* Mg2PbSnSe4 in Pmm2, Pb_Sn^0, 32-atom cell, from the pure elements: r²SCAN+SOC (remark: doubtful: it includes the strain energy of another functional's geometry) defect formation enthalpy ΔH_f -0.36 eV
* Sc4TiAl3 in P4/mmm, Vac_Ti^0, 32-atom cell, from the pure elements: DFT-HSE06 (remark: doubtful: it includes the strain energy of another functional's geometry) defect formation enthalpy ΔH_f 0.69 eV
* Cd5S2Se3 in I-4m2, Cd_i^0, 30-atom cell, from the pure elements: DFT (LDA) (remark: doubtful: it includes the strain energy of another functional's geometry) defect formation enthalpy ΔH_f 1.75 eV
* Fe13Ga9 in C2/m, Vac_Fe^0 (site 5 of 6), 44-atom cell, Fe-rich: MACE-MPA-0 (machine-learned potential) defect formation enthalpy ΔH_f 0.55 eV
* NbW5Mo2 in I4/mmm, Nb_Mo^0, 32-atom cell, from the pure elements: DFT-PBEsol defect formation enthalpy ΔH_f -0.19 eV
* CsNaTlBi in R3m, neutral Na vacancy, 32-atom cell, from the pure elements: DFT-HSE06 (remark: doubtful: it includes the strain energy of another functional's geometry) defect formation enthalpy ΔH_f 1.17 eV
* Nb3Mo3Al2C4 in P3m1, Vac_C^0 (site 4 of 4), 48-atom cell, from the pure elements: DFT-PBEsol defect formation enthalpy ΔH_f 0.05 eV
* Ga4Al4PAs7 in R3, neutral Ga vacancy (site 1 of 2), 32-atom cell, from the pure elements: DFT-HSE06 (remark: doubtful: it includes the strain energy of another functional's geometry) defect formation enthalpy ΔH_f 3.79 eV
* MgLaCuGa in F-43m, La_Mg^0, 32-atom cell, from the pure elements: DFT (LDA) (remark: doubtful: it includes the strain energy of another functional's geometry) defect formation enthalpy ΔH_f 0.56 eV
* Hf2CSe in P63/mmc, neutral Hf vacancy, 32-atom cell, from the pure elements: DFT-r2SCAN defect formation enthalpy ΔH_f 3.57 eV
* Ag2SnBiTe4 in P2/m, Ag_Sn^0, 32-atom cell, from the pure elements: r²SCAN+SOC (remark: doubtful: it includes the strain energy of another functional's geometry) defect formation enthalpy ΔH_f 0.79 eV
* Y4SnPTe2 in P2/m, neutral Sn vacancy, 32-atom cell, from the pure elements: PET-OMat-S (machine-learned potential) defect formation enthalpy ΔH_f 2.13 eV
* wurtzite BP in P63mc, neutral P interstitial, 36-atom cell, B-rich: PET-OMat-S (machine-learned potential) defect formation enthalpy ΔH_f 8.08 eV
* Mo4SSe6Te in P3m1, Se_i^0, 48-atom cell, from the pure elements: HSE06+D3(BJ) (remark: doubtful: it includes the strain energy of another functional's geometry) defect formation enthalpy ΔH_f 1.60 eV
* Ti2NbSn in P4/mmm, neutral Nb vacancy, 32-atom cell, from the pure elements: DFT-r2SCAN defect formation enthalpy ΔH_f 1.78 eV
* AlBrI2 in Cm, Vac_I^0 (2-fold site), 36-atom cell, from the pure elements: r²SCAN+D4 (remark: doubtful: it includes the strain energy of another functional's geometry) defect formation enthalpy ΔH_f 4.00 eV
* Rb2KTlI4 in P2/m, Vac_Tl^0, 32-atom cell, from the pure elements: PET-OMat-S+D3(BJ) (machine-learned potential) defect formation enthalpy ΔH_f 1.46 eV
* Nb2W2S3Se5 in Pm, neutral S-on-Se antisite (site 5 of 5), 24-atom cell, from the pure elements: rev-vdW-DF2 (remark: doubtful: it includes the strain energy of another functional's geometry) defect formation enthalpy ΔH_f -0.63 eV
* ReOCl4 in I4, Vac_Cl^0, 30-atom cell, from the pure elements: DFT-PBEsol (remark: doubtful: it includes the strain energy of another functional's geometry) defect formation enthalpy ΔH_f 1.84 eV
* NiIn6Bi2 in P31m, neutral Bi interstitial, 27-atom cell, from the pure elements: BEEF-vdW (remark: doubtful: it includes the strain energy of another functional's geometry) defect formation enthalpy ΔH_f 1.42 eV
* Al2S3 in I4_1md, Al_S^0 (2-fold site), 40-atom cell, S-rich: DFT-HSE06 defect formation enthalpy ΔH_f 7.43 eV
* ScZn2Ga in P4/mmm, Sc_Zn^0, 32-atom cell, from the pure elements: DFT-PBEsol defect formation enthalpy ΔH_f 0.22 eV
* Ta5W2VC8 in Cm, neutral C vacancy (next to 2 Ta, 2 V and 2 W), 48-atom cell, from the pure elements: r²SCAN+D3(BJ)-ATM (remark: doubtful: it includes the strain energy of another functional's geometry) defect formation enthalpy ΔH_f 0.09 eV
* K7TaAs4 in Pmn2_1, Vac_K^0 (16-fold site), 24-atom cell, from the pure elements: BEEF-vdW (remark: doubtful: it includes the strain energy of another functional's geometry) defect formation enthalpy ΔH_f 0.72 eV